{"formula": "gas-phase dissociation MgCp(NHtBu)⁺ → MgCp⁺ + NHtBu", "xc": "ωB97M-V//ωB97X-D3(BJ)", "remark": "not checked against measurements", "energy of dissociation at 0 K [eV]": 2.65}
{"formula": "gas-phase dissociation LaH(NEtMe)2⁺ → LaH(NEtMe)⁺ (rearranged) + NEtMe", "xc": "ωB97M-V//ωB97X-D3(BJ)", "remark": "not checked against measurements", "energy of dissociation at 0 K [eV]": 1.73}
{"formula": "gas-phase fragmentation of LaCl3(CO)⁺ to Cl⁺ and neutral LaCl2(CO)", "xc": "ωB97M-V//ωB97X-D3(BJ)", "remark": "not checked against measurements", "energy of dissociation at 0 K [eV]": 7.97}
{"formula": "the gas-phase dissociation ScEt2(OH)⁻ (rearranged) → ScEt2⁻ + OH", "xc": "ωB97M-V//ωB97X-D3(BJ)", "remark": "not checked against measurements", "energy of dissociation at 0 K [eV]": 5.17}
{"formula": "dissociation of gaseous LaCl3(CO)⁻ into LaCl3⁻ and CO", "xc": "ωB97M-V//ωB97X-D3(BJ)", "remark": "not checked against measurements", "energy of dissociation at 0 K [eV]": 0.86}
{"formula": "gas-phase dissociation Pt(CO)3(py)⁻ (in loosely held pieces) → Pt(CO)3⁻ + pyridine", "case": "py: pyridine", "xc": "ωB97M-V//ωB97X-D3(BJ)", "remark": "not checked against measurements", "energy of dissociation at 0 K [eV]": 0.32}
{"formula": "the gas-phase dissociation Co(CO)2(NO)(NMe3)⁻ (in loosely held pieces) → Co(CO)(NO)(NMe3)⁻ + CO", "xc": "ωB97M-V//ωB97X-D3(BJ)", "remark": "not checked against measurements; spin-contaminated", "energy of dissociation at 0 K [eV]": 1.15}
{"formula": "gas-phase dissociation Sn(hmds)(OH)⁻ → Sn(OH)⁻ + hmds", "case": "hmds: bis(trimethylsilyl)amido", "xc": "ωB97M-V//ωB97X-D3(BJ)", "remark": "not checked against measurements", "energy of dissociation at 0 K [eV]": 3.61}
{"formula": "gas-phase dissociation ScCl3(NMe3)⁺ (in loosely held pieces) → ScCl3⁺ + NMe3", "xc": "ωB97M-V//ωB97X-D3(BJ)", "remark": "not checked against measurements", "energy of dissociation at 0 K [eV]": 3.56}
{"formula": "gas-phase dissociation PdCl2(cod)⁺ → PdCl2 + cod⁺", "case": "cod: 1,5-cyclooctadiene", "xc": "ωB97M-V//ωB97X-D3(BJ)", "remark": "not checked against measurements", "energy of dissociation at 0 K [eV]": 2.60}
{"formula": "gas-phase dissociation La(NH2)(NEtMe)2⁻ → La(NH2)(NEtMe)⁻ + NEtMe", "xc": "ωB97M-V//ωB97X-D3(BJ)", "remark": "not checked against measurements", "energy of dissociation at 0 K [eV]": 3.10}
{"formula": "gas-phase dissociation YCl2(NHtBu)⁺ (rearranged) → YCl2 + NHtBu⁺ (rearranged)", "xc": "ωB97M-V//ωB97X-D3(BJ)", "remark": "not checked against measurements", "energy of dissociation at 0 K [eV]": 1.04}